Computed values

hafnium zirconium tin sulfide (HfZrSnS6) (space group No. 8), biaxially strained by +1% in the (001) plane
functional: CAM-B3LYP
computed band gap: 4.36 eV

In2GaP3 (space group I-4m2), -1.5% biaxial strain in the (001) plane
functional: DD-r²SCANH
computed band gap: 1.70 eV

zinc indium zirconium nitride (ZnIn2ZrN4) (space group No. 82)
functional: PBEsol+U
computed band gap: 1.35 eV

barium magnesium silver silicide (BaMg2AgSi) (space group No. 107)
functional: HSE06
computed band gap: 0.00 eV

lanthanum lutetium niobium sulfide (LaLuNb2S8) (space group No. 82)
functional: B3LYP
computed band gap: 2.18 eV

Al2 As1 P1 (space group No. 115)
functional: MS0
computed band gap: 1.80 eV

perfluoroethylene (space group No. 14), 4 GPa
functional: LDA
computed band gap: 4.61 eV

FeCo2In4 intermetallic (space group No. 139)
functional: HSE06
remark: doubtful: the cell isn't fully relaxed
computed band gap: 0.00 eV